First-principles data

ilmenite NiTiO3 (space group R-3) by a learned potential, on slabs that it relaxed and DFT didn't -> average surface energy of the equilibrium crystal shape from slabs relaxed with a machine-learned potential rather than DFT 1.41 J m-2, area fraction of the dominant facet family in the Wulff shape (MLIP-relaxed slabs, no DFT relaxation) 34 %, Wulff shape flatness (MLIP-relaxed slabs, no DFT relaxation) 1.36, elongation of the equilibrium crystal shape from slabs relaxed with a machine-learned potential rather than DFT 1, Wulff shape sphericity (MLIP-relaxed slabs, no DFT relaxation) 0.94
TaNi (space group P4/nmm), (101) surface, no spin by r²SCAN -> vacuum work function 4.7 eV
K3LuF6 (space group Ia-3) by r²SCAN -> calculated minimum direct energy gap 5.70 eV
RbSr3Ge2Ta2O12 (space group Pn-3m) by r²SCAN -> calculated density 7.21 g/cm3, crystal binding energy relative to isolated atoms 5.88 eV/atom, total density of states (TDOS) at EF 0.226 per eV per atom
Cs2PtHfTe4 (space group P2/m) by r²SCAN -> net magnetization 0.0 μB/atom
La2MgNi2 (space group P4/mbm) by r²SCAN -> net magnetization 0.0 μB/atom
Y4AlN3 (space group P63/mmc) by r²SCAN -> compression modulus 120 GPa
Mg4ZnO5 (space group Cmcm) by HSE -> volume per atom 9 Å³ per atom
Ba2Ca2Cu2Ga2O6SeS (space group Pmma) by HSE06+D3 -> volume per atom 14 Å³ per atom
Fe11Ti(PO4)8 (space group P-1) by r2SCAN+U -> calculated density 3.90 g/cm3, energy relative to the most stable decomposition products 24 meV per atom
Ca5Ni6Rh6Ga7 (space group R-3m) by r²SCAN -> compression modulus 123 GPa
CrHf2N4 (space group R3m) by r²SCAN (remark: the magnetic order is undecided) -> maximum on-site magnetic moment 1.72 Bohr magnetons, saturation magnetic polarisation Js 0.26 T, spin polarization ratio at the Fermi energy (absolute value) 58 %, FM stabilisation energy against the most favourable competing order 0.0 meV per magnetic atom